Compound; Symmetry; Functional; Depth of the valence band maximum below the vacuum level in semilocal DFT [eV]; Semilocal electron affinity χ = E_vac − EC [eV]
(010) Na₂SiAs₂ surface; Ibam; r2SCAN+rVV10; 3.72; 2.82